LDA run on MnNiP [#189], +1.6% biaxial strain parallel to (101̄0) finished: net magnetization = 0.8 μ_B/atom
PBE+U run on Mn₃NiO₈Si₂ [#74] finished: net magnetization = 0.2 μ_B/atom
PBE run on AlLa₂NiO₆ [#123] (remark: doubtful) finished: net magnetization = 0.0 μ_B/atom
LDA run on GeMnSSe [#6] finished: net magnetization = 1.2 μ_B/atom
PBE run on Cd₃MnO₄ [#221], -4.5% [001] uniaxial strain, lateral dimensions fixed finished: net magnetization = 0.0 μ_B/atom
PBE run on Al₃Co₂Cu [#12], -3.6% biaxial strain parallel to (001) finished: net magnetization = 0.2 μ_B/atom
r²SCAN run on GeO₆RuSr₂ [#87] finished: net magnetization = 0.2 μ_B/atom
PBEsol run on Co₂Fe₃Ni [#123] finished: net magnetization = 2.0 μ_B/atom
PW91 run on Ba₂MnMoO₆ [#123] finished: net magnetization = 0.3 μ_B/atom
PBEsol run on HfO₄V [#14], -1.6% axial strain in the [010] direction finished: net magnetization = 0.2 μ_B/atom
PBEsol run on AsBrV, nanosheet, biaxially strained in plane by +2% finished: net magnetization = 0.2 μ_B/atom
PBE run on SSe₃SnV, nanosheet, biaxially strained in plane by +1.6% finished: net magnetization = 0.1 μ_B/atom